Calculated properties

crystal, symmetry, case, functional, remark, result
monoclinic hafnium(IV) oxide, -, "fluorine–lanthanum defect pair (F_{O}–La_{Hf}), charge -1, spin 1/2, on the O site with 3 Hf at a mean 2.08 Å, about C1 symmetry, nucleus: Hf with 6 O at 2.07 to 2.28 Å and 1 F at 2.12 Å, with the most spin", r2SCAN on HSE06 geometries, "hardly checked against measurements for such a metal; this charge is never the stable one; the orbital term is left out, and may be large; the isotropic part lacks core polarization", isotropic ¹⁷⁷Hf hyperfine coupling a -7.65 MHz; axial ¹⁷⁷Hf hyperfine coupling b (A∥ = a + 2b) 5.62 MHz
the gas-phase ligand exchange SiH(N(CH3)2)3 + Zn(C2H5)2 → SiH(CH2CH3)(N(CH3)2)2 + Zn(N(CH3)2)(C2H5), -, -, ωB97X-D3(BJ), -, reaction entropy at 298 K and 1 bar 20.3 J/(mol K); zero-point contribution to the reaction enthalpy -0.4 kJ/mol
As vacancy in the interfacial region of pseudomorphic In₀.₅Al₀.₅As on In₀.₅Ga₀.₅As(001), -, "6.6 Å into the In0.5Ga0.5As from interface 1, at a site bonded to 2 Ga + 2 In, Fermi level at the VBM of In0.5Ga0.5As, against grey As", HSE, one site in one model; not checked against measurements, formation energy (charge +3) 2.65 eV; formation energy (charge +2) 2.65 eV; formation energy (charge +1) 2.08 eV; formation energy (charge 0) 2.85 eV; formation energy (charge -2) 4.70 eV
bare GaAs(110), -, "reaction SiH3(NiPr2) → SiH3* + NiPr2* (dissociative adsorption), 1.35 nm² cell", r2SCAN+rVV10, -, Si-As distance at the transition state (a bond that the reaction forms) 2.53 Å; N-Ga distance at the transition state (a bond that the reaction forms) 2.08 Å; Si-N distance at the transition state (a bond that the reaction breaks) 2.13 Å; lower bound on the transition state's imaginary frequency 124 cm-1
atomic H adsorbed on Al/Ni-terminated NiAl(110) precovered with 8.5 H per nm², -, 1.64 nm² cell, rev-vdW-DF2, this method missed its lab check on clean surfaces, formation energy (against H2(g)) -0.01 eV
amorphous ternary oxide containing gallium and zinc in a mole ratio of 1 to 2, -, "O atom (bonded to 3 Zn; 3.07 Å from the defect) at interstitial H (charge -1; as H on metal; nearest metals Zn at 1.7 Å, Zn at 1.8 Å, Zn at 2.7 Å, Zn at 3.0 Å and Zn at 3.3 Å)", LAK on r2SCAN geometries, such values missed their lab check; a learned potential made the glass; usually not the lowest form at this charge; includes a lasting rearrangement of the glass, quadrupole coupling C_Q of ¹⁷O 4.50 MHz
α-cristobalite SiO₂(101) surface with 4.9 single silanol groups per nm², -, "band of the Si-O stretch of OH bonded to Hf and Si (one mode per cell) at the reacting site after the step O-HfI3* + H → O-HfI2* + HI (earlier: HfI4 binds at O-H and loses I as HI), simulation cell of 1.6 nm²", GGA-PBEsol, "not checked against measurements; the product may have lower forms; less sure, as it couples to atoms that were held", "infrared intensity (per cell, field normal to the surface) 40 km/mol"
4H-SiC, P63mc, "B on Si's site next to Ge on Si's site, 4H polytype, charge 0, spin 1/2, on the hexagonal site of Si and the hexagonal site of Si, about C1 symmetry, nucleus: Ge with 4 C at 1.96 to 1.98 Å, part of the defect, 3.66 Å from the atom with the most spin", HSE, -, quadrupole coupling eQVzz/h of ⁷³Ge -4.85 MHz; field-gradient asymmetry η 0.22; net spin on the atom (in its Voronoi cell) 0.000 electrons
Si₂H₆* + Br* → SiH₃SiH₂* + HBr* on Si-terminated TaSi₂(101̄2) with a Br precoverage of 7.9 per nm², -, A = 1.53 nm², RPBE//rev-vdW-DF2, "not checked against measurements; the surface itself rearranges; it may split as it lands; the layer rearranges into a higher form than its reference, and a lower one may exist; an adsorbed state may be short-lived; the layer has a lower arrangement that the search missed; may include a further rebuilding of the surface", reaction energy (each species adsorbed separately) 0.71 eV
tantalum monophosphide, I4₁md, "isolated 0.57 nm thick (001) slab, 4 atomic layers thick, inequivalent surfaces, Ta-terminated top covered by an ordered nitrogen overlayer at 9 atoms nm⁻², T = 300 K, current ∥ the less conductive in-plane ⟨100⟩ axis", PBEsol + non-self-consistent spin-orbit coupling on rescaled r2SCAN geometries, not checked against measurements, ballistic conductance per width 5.19 G₀/nm; ballistic conductance per cross-sectional area 0.710 ×10¹⁵ S/m²; ratio to the bulk's ballistic conductance per area 19.9; ratio to the bulk's conductivity (at the same constant relaxation time) 14.9
"aqueous reaction Si(NH₂)F₂-N(SiH₃)₂ + F⁻ (Si–N cleavage, SiN_x cluster model)", -, "1 M etchant, 3 more waters treated explicitly, associative channel", ωB97M-V/C-PCM//B3LYP-D4, "this method missed its lab check; the change with temperature is unreliable; probably overstates the barrier, as another protonated group would leave first; ωB97M-V's Si-N barriers are far below those from measured etch rates", "log10 of the Eyring rate per bond in s⁻¹ (80 °C, 1 mol/L of etchant) 1.8"
ligand redistribution ZnCl₂(g) + SiH₂I₂(g) → ZnClI(g) + SiH₂ClI(g), -, -, transition-state theory with Eckart tunneling on PW6B95-D3(BJ)//ωB97X-D3(BJ), not checked against measurements, "log10 of the rate constant in cm³ molecule⁻¹ s⁻¹ (100 °C, high-pressure limit) -18.4; log10 of the rate constant in cm³ molecule⁻¹ s⁻¹ (200 °C, high-pressure limit) -17.5; log10 of the rate constant in cm³ molecule⁻¹ s⁻¹ (300 °C, high-pressure limit) -16.8; log10 of the rate constant in cm³ molecule⁻¹ s⁻¹ (400 °C, high-pressure limit) -16.3"
bare hexagonal La₂O₃(0001), -, "ordered monolayer of the alcohol C8H18O (R-OH → RO* + H*, R = octyl, H* on a surface anion), grafting density 3.74 molecules/nm², 2 per simulation cell", rev-vdW-DF2, this kind of calculation missed its lab check; includes a rearrangement of the surface, "monolayer thickness (from the uncoated surface's top atom to the molecules', not counting H) 7.5 Å"
diamond (carbon), -, "nitrogen–oxygen defect pair (N_{C}–O_{C}), charge 0, spin 1/2, about Cs symmetry, nucleus: C with 4 C at 1.47 to 1.55 Å, 1.47 Å from the atom with the most spin, mean of 2 alike", HSE, -, isotropic ¹³C hyperfine coupling a -29.6 MHz; axial ¹³C hyperfine coupling b (A∥ = a + 2b) 1.12 MHz; net spin on the atom (in its Voronoi cell) -0.004 electrons; net s spin on the atom (in its PAW sphere) -0.005 electrons; net p spin on the atom (in its PAW sphere) -0.020 electrons
Ti, P63/mmc, "K migration by the vacancy mechanism, on Ti's site, paired with a vacancy of Ti", optB86b-vdW on r2SCAN geometries, the same calculation in r2SCAN missed its lab check on differences between solutes; a structure wasn't relaxed in its final electronic state, activation energy of diffusion with equilibrium vacancies 2.33 eV; activation energy of diffusion at a fixed vacancy concentration 0.15 eV
the reaction SiN(C(CH3)(NCH(CH3)2))(CH(CH3)2)* → iPr-amd* + Si* on Ni/Si-terminated NiSi(010) (axes b < a < c), -, "iPr-amd: N,N'-diisopropylacetamidinate", rev-vdW-DF2, not checked against measurements; the surface itself rearranges, reaction energy (each species adsorbed separately) -0.24 eV
H-terminated Ge(100)-(2×1) with one H per dimer atom, -, "reaction Ge-H* + SiH(NMe2)3 → Ge-NMe2* + SiH2(NMe2)2 (ligand's swap with surface hydrogen), surface supercell of 1.28 nm²", RPBE//r2SCAN+rVV10, not checked against measurements; a lower path may exist, "activation barrier (largest rise from a minimum to a saddle) 2.07 eV; transition-state energy (relative to the separated reactants) 2.54 eV; reverse barrier (largest rise from a minimum to a saddle) 1.44 eV; overall barrier (largest rise from any state to a later one, desorption included) 2.54 eV"
isolated slab with 6 metal-atom layers built from bulk ferroelectric Pca21 ZrO₂ in the (100) orientation, -, "polar axis c, 1×2 cell, bare, 1 La for Zr and 1 F for O per 51 Å² cell, dopants in the outermost cation layer", r2SCAN+rVV10, not checked against measurements; the doped film is only metastable; the k-mesh can miss a band edge, ionisation energy (face near the dopants) 6.80 eV; ionisation energy (far face) 7.58 eV; electron affinity (face near the dopants) 2.78 eV; electron affinity (far face) 3.56 eV; computed band gap (counting any surface states) 4.02 eV
Pd at the Cu(111)/B1-TaN(111) CSL interface (Ta termination), -, "Γ = 1/0.72 atoms/nm², 13:9 interface supercell, twisted by 13.9°, TaN lattice strained -2.3% and -2.3%", GGA-PBEsol, "not checked against measurements; an idealized interface, with no sites tried inside the TaN; the partner has distorted", segregation energy from a substitutional site in bulk Cu (negative if bound) (most stable site) -0.12 eV
the reaction SiClOC(CH3)(CHC(CH3)(O))* → SiOC(CH3)(CHC(CH3)(O))* + Cl* on Co/Si-terminated CoSi2(110), -, -, harmonic transition-state theory on r2SCAN+rVV10//rev-vdW-DF2, the same calculation in rev-vdW-DF2 missed its lab check on barriers, "log10 of the forward rate constant in s⁻¹ (200 °C) 5.0; log10 of the forward rate constant in s⁻¹ (300 °C) 6.4; log10 of the forward rate constant in s⁻¹ (400 °C) 7.3; log10 of the backward rate constant in s⁻¹ (300 °C, per site at unit coverages) 8.1"
h-BN, P63/mmc, "Al on B's site, net spin 1 μB at charge -1 and 0 μB at charge -2", HSE, one charge is never the lowest (negative U); such energies were too low in their lab check, vertical photoionization energy (electron release from charge -2) 1.49 eV; vertical emission energy if radiative (hole capture at charge -2) 4.06 eV
"La/P co-substituted Hf₀.₅Zr₀.₅O₂ (monoclinic, P21/c) with cation fractions of 3.12% and 3.12%, respectively", -, "zero stress, one Hf₁₅Zr₁₅LaPO₆₄ special quasirandom structure (SQS)", r2SCAN+rVV10, -, mean static permittivity (at fixed strain) 19.3; lowest principal static permittivity (at fixed strain) 16.2; middle principal static permittivity (at fixed strain) 20.2; highest principal static permittivity (at fixed strain) 21.5
WSi2, I4/mmm, "F trapped at a vacancy of Si, F next to 1 W and 4 Si", r2SCAN+rVV10 on rescaled r2SCAN geometries, not checked against measurements, "binding energy of interstitial F to the vacancy (positive if they attract, without zero-point energy) 4.36 eV; binding energy of interstitial F to the vacancy (positive if they attract, with zero-point energy from r2SCAN) 4.39 eV"
c-diindium trioxide, -, "lead substituting for indium (Pb_{In}), indium site of C2 point symmetry, charge q = +1, scattering from mobile carriers omitted, [defect] = 1 × 10²⁶ m⁻³", HSE06 (partly with r2SCAN force constants) + T-matrix and Boltzmann transport, the same calculation in r2SCAN missed its lab check on dopants that give free carriers; the defect's scattering is probably a little low, lattice thermal conductivity at 300 K (free paths limited by boundaries to 20 nm) 3.61 W/(m K); lattice thermal conductivity at 300 K (free paths limited by boundaries to 100 nm) 5.83 W/(m K); lattice thermal conductivity at 300 K (free paths limited by boundaries to 1000 nm) 9.56 W/(m K)